Computed values

Sn3AuNa2 [P63/mmc]
functional: r2SCAN
plasma frequency: 1.92 eV
r.m.s. Fermi speed: 5.10 ×10⁵ m/s
resistivity–mean free path product (ρλ): 73.2 ×10⁻¹⁶ Ω m²
smallest intraband plasma frequency: 1.77 eV
largest principal plasma frequency: 1.99 eV
ρλ product along the best axis: 71.2 ×10⁻¹⁶ Ω m²

Th2NpN5 [C2/c]
functional: r²SCAN shifted to the HSE06 gap
calculated absorption onset relative to the band gap: 0.02 eV
photon energy at which the direct absorption coefficient reaches 10 μm⁻¹: 2.56 eV
coefficient of direct absorption for 589 nm light: 1.7 per μm
ideal solar cell efficiency for a 0.5 μm thick absorber with direct absorption only: 22.6 %

ZnCdPbO4 [Imma]
functional: r2SCAN
electron effective mass for density of states calculations: 0.18 m_e
effective density of states in the conduction band at 300 K: 2e+18 cm⁻³
E_CB2 − E_CB1: 2.24 eV
m_h*: 2.3 m_e
m_dh*: 3.7 m_e
hole effective density of states (Nv) at 300 K: 1.8e+20 cm⁻³

Sn3InPt4Ca2 [P-4m2]
functional: r2SCAN
volume per atom: 22 Å3/atom

ordered Rb0.5Na0.5N2 [I41/amd]
functional: r2SCAN
magnetization: 0.19 T
spin polarization P at the Fermi energy: 62 %

Sr2AgRhO5 [Cmcm]
functional: r2SCAN
calculated E_g: 0.0 eV

ZnMoNbHf [P4mm]
functional: r2SCAN
number of electrons in occupied 3d states per Zn atom: 9.9
normalized first moment of the occupied Zn 3d projected density of states about E_F: -7.20 eV

RhTi6Te2 [P-62m]
functional: r2SCAN
zz component of the Rh electric-field-gradient tensor in its principal axis system: 16.0 ×10²¹ V/m²
asymmetry parameter of the electric field gradient at Rh: 0.00
zz component of the Te electric-field-gradient tensor in its principal axis system: -4.27 ×10²¹ V/m²
asymmetry parameter of the electric field gradient at Te: 0.00

In2LaNaCl6 [R3]
functional: r²SCAN+rVV10
formation energy from the elements: -1.9 eV per atom

Tl3FeO6 [Cmc21]
functional: HSE06
calculated E_g: 0.6 eV

RhGaZn3O6 [R3m]
functional: r2SCAN
number of electrons in occupied 4d states per Rh atom: 7.3
occupied Rh 4d band center relative to the valence band maximum: -2.16 eV
number of electrons in occupied 2p states per O atom: 5.1
occupied O 2p band center relative to the valence band maximum: -4.49 eV

Cu2SrGeS4 [I-42m]
functional: r2SCAN
formation energy from the elements: -0.9 eV per atom

AgBiCo2F8 [Cmmm]
functional: r²SCAN+U
number of electrons in occupied 3d states per Co atom: 7.1
occupied Co 3d band center relative to the valence band maximum: -2.78 eV
number of electrons in occupied 2p states per F atom: 5.7
occupied F 2p band center relative to the valence band maximum: -4.49 eV

Ga3Ti2Hf4C3 [C2/c]
functional: r2SCAN
density of states at the Fermi level: 0.31 per eV per atom

Sc2Se3 [Fddd]
functional: r2SCAN
electron effective mass for density of states calculations: 1.2 m_e
effective density of states in the conduction band at 300 K: 3.1e+19 cm⁻³
E_CB2 − E_CB1: 0.00 eV
m_h*: 0.57 m_e
m_dh*: 1.1 m_e
hole effective density of states (Nv) at 300 K: 2.8e+19 cm⁻³

Zn2Ir3Ti [Cmmm]
functional: r2SCAN
ε″ (interband, 0.5 eV): 25
ε″ (interband, 0.75 eV): 15
ε″ (interband, 1 eV): 17
ε″ (interband, 1.25 eV): 22
ε″ (interband, 1.5 eV): 23
ε″ (interband, 2 eV): 22